{"compound": "P4/mmm TiAl(110) covered by Pm-3m TbHg(110)", "method": "r2SCAN+rVV10", "interface separation energy [J/m^2]": 2.20, "shortest distance across the interface [Å]": 2.71, "contact potential difference Φ(film) − Φ(substrate) [eV]": -0.43}
{"compound": "Zn(0001)–LiNbO3(11−20) interface", "method": "r2SCAN+rVV10", "remark": "this method failed a lab check: a work of adhesion's change between two substrates", "work of interfacial separation per unit area [J/m^2]": 0.51, "metal–substrate work of adhesion Wa (not exceeding 2σ_metal) [J/m^2]": 0.51, "wetting angle [deg]": 97}
{"compound": "P4/nmm BaHCl(001) covered by Pm-3m Ti3AlC(100)", "method": "r2SCAN+rVV10", "remark": "this method failed a lab check: work of separation", "interface separation energy [J/m^2]": 1.05}
{"compound": "Pca2_1 ZrO2(210) covered by P-6m2 TaN(11-20)", "method": "r2SCAN+rVV10", "remark": "this method failed a lab check: work of separation", "interface separation energy [J/m^2]": 2.23}
{"compound": "Pnma P2O5(100) covered by Fm-3m MgS(100)", "method": "r2SCAN+rVV10", "interface separation energy [J/m^2]": 0.26, "shortest distance across the interface [Å]": 2.12, "dipole-induced potential shift at the interface [eV]": 0.61}
{"compound": "Cmcm SnSe(010) covered by Pnma BiCuS2(001)", "method": "r2SCAN+rVV10", "interface separation energy [J/m^2]": 0.40, "shortest distance across the interface [Å]": 2.58, "dipole-induced potential shift at the interface [eV]": 0.50}
{"compound": "R-3 MgTiO3(0001) covered by Fm-3m Mg2Ge(111)", "method": "r2SCAN+rVV10", "interface separation energy [J/m^2]": 1.13, "shortest distance across the interface [Å]": 2.02, "dipole-induced potential shift at the interface [eV]": 0.89}
{"compound": "Pnma Sn2S3(001) covered by Fm-3m ZrO2(111)", "method": "r2SCAN+rVV10", "interface separation energy [J/m^2]": 0.38, "shortest distance across the interface [Å]": 2.40, "dipole-induced potential shift at the interface [eV]": -0.49}
{"compound": "P6/mmm TaB2(10-12) on Pca21 PtGeSe(010)", "method": "r2SCAN+rVV10", "remark": "this method failed a lab check: work of separation", "interface separation energy [J/m^2]": 2.17}
{"compound": "Ia-3 Dy2O3(110) covered by P-62m TaN(10-11)", "method": "r2SCAN+rVV10", "remark": "this method failed a lab check: work of separation", "interface separation energy [J/m^2]": 1.94}
{"compound": "Fm-3m PtIn2(110) on Pbca ZnAs(010)", "method": "r2SCAN+rVV10", "remark": "this method failed a lab check: work of separation", "interface separation energy [J/m^2]": 1.39}
{"compound": "Pd(111)–ZrSi(210) interface", "method": "r2SCAN+rVV10", "remark": "this method failed its lab check", "work of interfacial separation per unit area [J/m^2]": 3.87, "metal–substrate work of adhesion Wa (not exceeding 2σ_metal) [J/m^2]": 3.78, "wetting angle [deg]": 0}
{"compound": "P-62m CaP(10-10) on R-3m GeSb2Te4(0001)", "method": "r2SCAN+rVV10", "interface separation energy [J/m^2]": 0.68, "shortest distance across the interface [Å]": 3.07, "dipole-induced potential shift at the interface [eV]": -1.06}
{"compound": "P4_2/mnm MgF2(100) covered by I4/mmm La2BiO2(103)", "method": "r2SCAN+rVV10", "remark": "this method failed a lab check: work of separation", "interface separation energy [J/m^2]": 0.89}
{"compound": "P3_121 Te(10-10) covered by Fm-3m KBr(100)", "method": "r2SCAN+rVV10", "interface separation energy [J/m^2]": 0.21, "shortest distance across the interface [Å]": 3.49, "dipole-induced potential shift at the interface [eV]": -0.45}
{"compound": "P4_2/nmc HgI2(001) covered by R-3m GeSb2Te4(0001)", "method": "r2SCAN+rVV10", "interface separation energy [J/m^2]": 0.19, "shortest distance across the interface [Å]": 3.82, "dipole-induced potential shift at the interface [eV]": -0.03}
{"compound": "I4/mmm K2UO4(001) covered by Fm-3m HoS(100)", "method": "r2SCAN+rVV10", "remark": "this method failed a lab check: work of separation", "interface separation energy [J/m^2]": 0.78}
{"compound": "Pt(001) on Li2O(110) (antifluorite structure)", "method": "r2SCAN+rVV10", "remark": "this method failed a lab check: a work of adhesion's change between two substrates", "work of interfacial separation per unit area [J/m^2]": 1.69, "metal–substrate work of adhesion Wa (not exceeding 2σ_metal) [J/m^2]": 1.69, "wetting angle [deg]": 109}
{"compound": "Pd(111) on Sn-ended SrSnO3(010) (orthorhombic perovskite structure)", "method": "r2SCAN+rVV10", "remark": "this method failed a lab check: a work of adhesion's change between two substrates", "work of interfacial separation per unit area [J/m^2]": 1.81, "metal–substrate work of adhesion Wa (not exceeding 2σ_metal) [J/m^2]": 1.81, "wetting angle [deg]": 92}
{"compound": "F-43m BN(110) covered by P2_1/m HfTe3(10-1)", "method": "r2SCAN+rVV10", "remark": "this method failed a lab check: work of separation", "interface separation energy [J/m^2]": 0.38}
{"compound": "Cmcm InI(010) covered by Fm-3m CdO(100)", "method": "r2SCAN+rVV10", "interface separation energy [J/m^2]": 0.63, "shortest distance across the interface [Å]": 2.60, "dipole-induced potential shift at the interface [eV]": -0.35}
{"compound": "I4mm BaSrTi2O6(110) [perovskite (100)] covered by P6_3/mmc Tb(10-10)", "method": "r2SCAN+rVV10", "remark": "this method failed a lab check: work of separation", "interface separation energy [J/m^2]": 3.08}
{"compound": "Ga(010)–quartz-type SiO2(0001) interface", "method": "r2SCAN+rVV10", "remark": "this method failed a lab check: a work of adhesion's change between two substrates", "work of interfacial separation per unit area [J/m^2]": 0.23, "metal–substrate work of adhesion Wa (not exceeding 2σ_metal) [J/m^2]": 0.23, "wetting angle [deg]": 146, "experiment": "Ga on SiO2: work of adhesion 0.261 J/m² (303 K, liquid metal, in ultrahigh vacuum, sessile drop)"}
{"compound": "Cmm2 V2MoO8(010) covered by Pm-3m RuAl(110)", "method": "r2SCAN+rVV10", "remark": "this method failed a lab check: work of separation", "interface separation energy [J/m^2]": 1.99}